compound  symmetry  system  functional  density of states within about 0.4 eV of the Fermi level [states/eV per atom]  energy relative to the unstrained cell [meV/atom]  mean in-plane stress, positive in tension [GPa]
Al8CoCuRh2  Cmmm  -1% (100) biaxial strain  PBE  0.420  2.386  -2.292